Calculated properties

According to PBEsol, tetragonal intermetallic AgSnBi (100) (I4mm) (d_slab = 8.4 Å) has a workfunction of 4.19 eV.
According to HISS, the (100) facet of tetragonal CeCu2Si2 (cerium copper silicide) (I4/mmm) (d_slab = 4.0 Å) has a workfunction of 3.99 eV.